| crystal | functional | result |
|---|---|---|
| oxygen on Pt(111) | r2SCAN (our DFT code, four layers) | O adsorption energy from 1/2 to 1 ML 0.52 eV |
| Si$_{0.5}$Ge$_{0.5}$ contacted by amorphous Ti$_{0.50}$(Si,Ge)0.50 (sample 4) with Se in place of Ge at site 3 of plane 5 (neighboring atoms: 1 Ge, 3 Si) | HSE06+SOC | segregation energy from the bulk -0.45 eV; shift of the electron barrier -0.602 eV |
| O-covered Sc monolayer on Sc/Zr(0001) | BEEF-vdW (VASP, free layers: 3, k points: 12, layers: 6) | O adsorption energy at 1/4 ML -6.12 eV; O adsorption energy from 1/4 to 1/2 ML -6.10 eV |
| P for Si in plane 1 (site 2, with 1 Ti and 4 Si as neighbours) at a contact of amorphous Ti0.50Si0.50 on Si, wide sample 9 | DFT-r2SCAN | volume added by the dopant -4.70 Å³; energy left once the dopant is taken out 0.00083 eV; volume change left once the dopant is taken out, in size 0.16 Å³ |
| C migrating along Ge-O-Si⁴⁺ (Ge substituting for Si⁴⁺) in amorphous SiO$_{2}$ (model B, across 31, Si-O-Si bond angle 138°) | DFT-HSE06 | formation energy relative to the atom in crystalline Si 3.53 eV |
| B_Ge on the film side of the a-Ti$_{0.50}$(Si,Ge)0.50/Si$_{0.5}$Ge$_{0.5}$ contact (wide sample 3, site 3, neighbors: 4 Ti + 3 Si) | r2SCAN (our DFT code, unrelaxed) | segregation energy from the bulk -0.95 eV; shift of the electron barrier 0.031 eV |
| C_Ge on the film side of the a-Ti$_{0.50}$(Si,Ge)0.50/Si$_{0.5}$Ge$_{0.5}$ interface (site 11, coordinated by 6 Ti and 2 Si, sample 10) | r2SCAN (our DFT code, unrelaxed) | segregation energy from the bulk -0.28 eV; shift of the electron barrier -0.01 eV |
| (10$\bar{1}$1) grain boundary of ruthenium | r2SCAN (CP2K, on a learned potential's structure, transmission mesh ang: 130) | specific resistance 0.268 fΩ m² |
| reaction in which CF$_{2}$ inserts into the bond between H$_{3}$Si and bromine | CCSD(T) (Psi4, basis: cc-pV(T+d)Z) | insertion barrier 47.80 kJ/mol |
| As substituting for Si in atomic layer 1 of the interface between amorphous Co$_{0.50}$Si$_{0.50}$ and Si (site 3, coordinated by 4 Co and 2 Si, sample 2) | DFT-r2SCAN | volume added by the dopant 3.87 Å³; energy left once the dopant is taken out 0.00040 eV; volume change left once the dopant is taken out, in size 0.16 Å³ |
| As for Si in plane 3 (site 1, with 3 Ge and 1 Si as neighbours) at a contact of amorphous Ti0.50(Si,Ge)0.50 on Si0.5Ge0.5, sample 7 | HSE06+SOC | segregation energy from the bulk -0.68 eV; shift of the electron barrier -0.960 eV |
| H$_{3}$Si-OCH$_{2}$F splitting off CH$_{2}$O | CCSD(T) at the basis limit | barrier 1.416 eV |
| O–Si(IV)–O pathway for silicon migration at the interface of SiO$_{2}$ with (110)-oriented silicon (model B, around site 20, 138° and 142° Si–O–Si angles) | DFT-HSE06 | formation energy relative to the atom in crystalline Si 7.49 eV |
| a Σ3(111) grain boundary in Mo with O in hole 2, in a 2-fold cell | DFT-r2SCAN | segregation energy per defect -2.56 eV; boundary energy 0.87 J/m²; excess volume 0.391 Å; specific resistance 0.743 fΩ m² |
| oxygen on Tc_ML/Ru(0001) | the mean of r2SCAN and BEEF-vdW | O adsorption energy at 1/4 ML -3.69 eV; O adsorption energy from 1/4 to 1/2 ML -3.33 eV; O adsorption energy from 1/2 to 1 ML -2.93 eV; change in work function at 1/4 ML 0.20 eV; upright O vibration at 1/4 ML 517 cm⁻¹; energy of swapping the top two layers under oxygen 0.25 eV/atom |
| O adlayer formed by exposing a monolayer of Ru on Re(0001) to 1.37 langmuir of O$_{2}$ at 350 K | BEEF-vdW (VASP) | adsorption energy of the last O atoms -2.08 eV; mean O adsorption energy -2.56 eV |
| Si$_{0.5}$Ge$_{0.5}$ contacted by amorphous Ti$_{0.50}$(Si,Ge)0.50 (sample 22) with P in place of Ge at site 3 of plane 5 (neighboring atoms: 2 Ge, 2 Si) | DFT-r2SCAN | volume added by the dopant -1.38 Å³; energy left once the dopant is taken out 0.00044 eV; volume change left once the dopant is taken out, in size 0.21 Å³ |
| Ge migration in the +1 charge state along Si⁴⁺-S-Si⁴⁺ (S substituting for O) in amorphous SiO$_{2}$ (model B, across site 9, Si-O-Si angle 129°) under -3.9% strain | HSE06 (VASP, on a learned potential's structure) | energy change in the hop 0.390 eV |
| a Σ27(552) grain boundary in Mo with its roomy atom taken out | r2SCAN (our DFT code, on a learned potential's structure, mesh ang: 32) | segregation energy per defect -0.293 eV; boundary energy 3.487 J/m² |
| O on Ag–Au–Ag(111) | the mean of r2SCAN and BEEF-vdW | O adsorption energy at 1/4 ML -0.45 eV; change in work function at 1/4 ML 1.07 eV; energy of swapping the top two layers under oxygen 0.14 eV/atom |
| Σ11(113) GB in Rh with two H interstitials (sites 1 and 2) | PET-MAD (a learned potential) | segregation energy per defect -0.13 eV; boundary energy 0.0700 J/m²; excess volume 0.422 Å |
| a Σ11(113) grain boundary in Rh with B in hole 1 | DFT-r2SCAN | excess volume 0.485 Å; specific resistance 0.352 fΩ m² |
| substitutional Al on Si site 1 (2 Ge and 2 Si neighbors) in layer 3 of the a-Ti$_{0.62}$(Si,Ge)0.38/Si$_{0.5}$Ge$_{0.5}$ interface (sample 1) | DFT-r2SCAN | volume added by the dopant 2.80 Å³; energy left once the dopant is taken out 0.00047 eV; volume change left once the dopant is taken out, in size 0.066 Å³ |
| GeH$_{2}$ insertion step at the H$_{3}$Si–NH$_{2}$ bond | CCSD(T) at the basis limit | binding energy of the complex 78.87 kJ/mol; insertion barrier 4.39 kJ/mol; reaction energy -111.40 kJ/mol |